Calculated properties

1. hexagonal Mg<sub>4</sub>IrPdIn<sub>2</sub>(11-20) slab (space group P-6m2, no. 187), 11.5 Å thick film: HSE12 (remark: doubtful: it includes the strain energy of another functional's geometry) E<sub>surf</sub> 1.08 J m⁻²